Q: What does DFT-r2SCAN give for a Zn atom (bonded to 6 O; to 4 O without the defect; 3.45 Å from the defect) at an O vacancy (charge 0; the missing O was bonded to 1 In and 2 Ga; nearest metals In at 1.1 Å, Ga at 1.5 Å, Ga at 3.2 Å, Ga at 3.3 Å and Ga at 3.4 Å) in amorphous phase of In-Ga-Zn-O with 1:4:1 cation stoichiometry (remark: not checked against measurements; a learned potential made the glass; includes a lasting rearrangement of the glass; with the core hole its sign may differ)?
A: The initial-state Zn 1s binding-energy shift (relative to its element's mean in the defect-free film) is -0.04 eV and the initial-state Zn 1s binding-energy shift (relative to the same atom without the defect) is -0.50 eV.

Q: What does r2SCAN+rVV10 give for EtOH adsorbed on bare Cu2O(111) (undissociated, 0.81 molecules/nm²)?
A: The adsorption energy (negative if bound) is -1.32 eV.

Q: What does ωB97M-V/SMD//B3LYP-D4 give for the transition state in the aqueous cleavage of the Si-H bond of SiH2(SiH3)-H (a cluster model of silicon) by HF (3 further explicit waters, etchant at 1 mol/L, direct path with no adduct; at this point: Si-F forms, Si-H breaks and 4 H transfers)?
A: The Si-H Wiberg bond order (bond to the leaving group) is 0.46, the intrinsic atomic orbital charge on the central Si is 0.69 e, the intrinsic atomic orbital charge on the leaving H is -0.28 e and the Si-F Wiberg bond order (forming bond) is 0.39.

Task: estimate the r2SCAN+rVV10 result for initially bare TiN(100), after adsorbing 22.4 F per nm² (0.71 nm² cell) (remark: a rebuilt layer, which a real surface needn't reach; from a provisional projection; the slab may be too thin).
Answer: mean ICOHP of the intact back bonds to N before the modification (surface Ti bonded to 1 F of the added atoms) -3.36 eV and mean ICOHP of the intact back bonds to N after the modification (surface Ti bonded to 1 F of the added atoms) -3.49 eV

Task: estimate the r2SCAN with HSE06 band edges result for Ba on Ge's site in diamond-cubic Ge in Fd-3m (remark: an unsure finite-size correction; not converged with the cell's size; a charge may not be stable; unreliable, as a larger cell changes the relaxation energy greatly; this method missed its lab check on levels).
Answer: mean phonon energy (electron capture at charge 0) 19 meV

Q: What does PBEsol on HSE06 geometries give for As incorporated on the O sublattice in monoclinic ZrO2 (q = 0, S = 1/2, 3-fold coordinated O site with a mean Zr–O distance of 2.09 Å, approximate C1 symmetry) (remark: this charge is never the stable one)?
A: The net spin on all the As atoms is 0.50 electrons, the net spin on all the O atoms is 0.35 electrons and the net spin on all the Zr atoms is 0.15 electrons.

Q: What does rev-vdW-DF2 give for a single Ru adatom on Si(100)-(2×1), with one NH2 and one H on each dimer, and every NH2 on the same side of the row (surface reaction allowed) (remark: the same calculation in r2SCAN+rVV10 missed its lab check; may include a change of the surface itself; an atom lies within the surface; it reacts with the surface, and a lower structure may well be missing)?
A: The binding energy against the free atom (positive if bound) is 5.43 eV.

Task: estimate the DFT-HSE06 result for O vacancy in low-density a-InGaZnO4 (density 5.24 g/cm³) (model 6 (168 atoms/cell), Fermi level at EC, reservoir ½O2) (remark: a learned potential made the glass; not checked against measurements; corrected for the glass's own relaxation).
Answer: lowest formation energy plus long-range migration barrier (charge +2) 4.58 eV

Task: estimate the HSE06 on r2SCAN geometries result for an O atom (bonded to 1 In and 3 Zn; 3.03 Å from the defect) at an O vacancy (charge +2; the missing O was bonded to 1 In and 2 Ga; nearest metals In at 2.2 Å, Ga at 3.0 Å, Ga at 3.0 Å, Zn at 3.1 Å and Ga at 3.4 Å) in amorphous phase of In-Ga-Zn-O with 1:1:2 cation stoichiometry (remark: such values missed their lab check; a learned potential made the glass).
Answer: quadrupole coupling C_Q of ¹⁷O -1.71 MHz

Q: What does ωB97M-V//ωB97X-D3(BJ) give for gaseous ZnMe(CH2SiMe3) (name: methyl(trimethylsilylmethyl)zinc) (remark: not checked against measurements; more diffuse functions might bind the anion more; the ion is at best metastable)?
A: The adiabatic electron affinity is -0.38 eV and the anion vertical detachment energy is 0.14 eV.

Q: What does scalar-relativistic LDA give for a two-atom system of uncharged Cu and Cd in free space (for the lowest-energy unrestricted determinant found) (remark: unlike r2SCAN's)?
A: The net number of unpaired spins (0.5 Å apart) is 1 and the net number of unpaired spins (0.8 Å apart) is 1.

Task: estimate the RPBE-D3//r2SCAN+rVV10 result for RuCp2 adsorbed on fluorinated monoclinic HfO2(-111), with 18.3 F per nm² (coverage 0.76 per nm², intact) (remark: not checked against measurements; the surface is metastable, as it has a lower form).
Answer: adsorption energy (negative if bound) -0.46 eV

Task: estimate the rev-vdW-DF2//r2SCAN+rVV10 result for the reaction Ga(CH3)3(g) → Ga(CH3)2* + CH3* (dissociative adsorption; Ga(CH3)2 goes to the P atom and CH3 to the In atom) at the two atoms of one dimer (bare In and bare P) on (2×4) mixed-dimer phase of the bare InP(001) surface (surface cell area 2.77 nm²) (remark: not checked against measurements).
Answer: adsorption energy before reaction (negative if bound) -0.71 eV and reaction energy (from the separated reactants to the product) -1.00 eV

Task: estimate the TASK result for O-vacancy defect near the interface of an amorphous Al2O3 film on amorphous In3GaZn2O8 (5.2 Å deep in the a-Al2O3 layer measured from interface 1, bonded to 4 Al) (remark: one site in one model; shallow levels aren't counted; a nearby site is lower; a lower state of another sort isn't counted; a lower structure may be missing).
Answer: stable charge across the gap of amorphous In3GaZn2O8 2 e

Q: What does scalar-relativistic r2SCAN give for an isolated pair of neutral Ne and Ir atoms (lowest electronic state found, the interaction energy over the bare nuclei's repulsion) (remark: not checked against measurements; lacks spin-orbit coupling, which matters here)?
A: The screening function (0.9 Å apart) is 0.0108, the screening function (1 Å apart) is 0.00755, the screening function (1.1 Å apart) is 0.00520, the screening function (1.2 Å apart) is 0.00354, the screening function (1.3 Å apart) is 0.00239 and the screening function (1.4 Å apart) is 0.00162.

Q: What does LAK + Boltzmann transport with a constant mean free path give for A15 Nb3Pt (crystal structure from r2SCAN) (remark: not checked against measurements; the lattice has imaginary phonons at 295 K in one or more functionals)?
A: The transverse orbital magnetoresistance Δρ/ρ (averaged over three axes, with field times mean free path at 100 T nm) is 3.4 %, the transverse orbital magnetoresistance Δρ/ρ (averaged over three axes, with field times mean free path at 1000 T nm) is 88 %, the longitudinal orbital magnetoresistance Δρ/ρ (averaged over three axes, with field times mean free path at 100 T nm) is 1.4 % and the longitudinal orbital magnetoresistance Δρ/ρ (averaged over three axes, with field times mean free path at 1000 T nm) is 23 %.

Q: What does r2SCAN+rVV10 give for 2,2,6,6-tetramethyl-3,5-heptanedione (enol) adsorbed on clean (110) facet of W (1.48 nm² surface unit cell)?
A: The molecular adsorption energy (negative if bound) is -3.15 eV.

Q: What does ωB97M-V/SMD//B3LYP-D4 give for the aqueous cleavage of the Ge-Si bond of Ge(SiH3)(OH)2-SiH3 (a cluster model of SiGe) by HF with H3O⁺ (3 further explicit waters, etchant at 1 mol/L, its parts already together, associative path) (remark: this method missed its lab check; in ωB97M-V/SMD it lies below a neighboring minimum, so is no barrier from that side)?
A: The Gibbs energy of the second transition state relative to the separated reactants (Ge-Si breaks and H transfer, 25 °C) is 157.6 kJ/mol and the Gibbs energy of the third transition state relative to the separated reactants (2 H transfers, 25 °C) is 155.9 kJ/mol.

Q: What does r2SCAN+rVV10//rev-vdW-DF2 give for Al(CH3CH(CH2)CH3)3 adsorbed on Al/Ni-terminated NiAl(110) precovered with 3.0 (Cp) per nm² (1.64 nm² cell) (remark: the same calculation in rev-vdW-DF2 missed its lab check on clean surfaces; it may split as it lands; an adsorbed state may be short-lived; it binds differently on the clean surface)?
A: The change in adsorption energy from the clean surface (positive if weaker) is 0.23 eV.

Q: What does B2GP-PLYP-D3(BJ)//ωB97X-D3(BJ) give for the gas-phase dissociation CoCl3 → CoCl2 + Cl (remark: not checked against measurements)?
A: The bond dissociation energy at 0 K is 1.65 eV.

Q: What does CCSD(T)//ωB97X-D3(BJ) give for dissociative electron attachment to gas-phase SiCl2Br2 yielding Cl⁻ and SiClBr2 (remark: not checked against measurements)?
A: The thermochemical threshold energy at 0 K is 1.03 eV.

Q: What does HSE06+rVV10 on r2SCAN+rVV10 geometries give for one K atom on free-standing pristine monolayer 1H-WSe2 (remark: the same calculation in r2SCAN+rVV10 missed its lab check)?
A: The binding energy (at its deepest site, against the free atom, positive if bound) is 1.15 eV and the energy relative to the free atom (at the transition state for passing through) is 7.25 eV.

Task: estimate the ωB97M-V//PBE0-D3(BJ) result for the gas-phase reaction GeI4 + H2O → GeI3(OH) + HI (remark: not checked against measurements).
Answer: reaction enthalpy at 298 K 44.7 kJ/mol, Gibbs energy of reaction at 298 K and 1 bar 36 kJ/mol, Gibbs energy of reaction at 500 K and 1 bar 30 kJ/mol and Gibbs energy of reaction at 700 K and 1 bar 22 kJ/mol

Task: estimate the r2SCAN-D4//ωB97X-D3(BJ) result for the gas-phase protolysis Al(CH3)3 + HCl → Al(CH3)2Cl + CH4 (remark: the same calculation in ωB97M-V missed its lab check on activation energies).
Answer: activation enthalpy at 298 K (from separated reactants, singlet path) -22.9 kJ/mol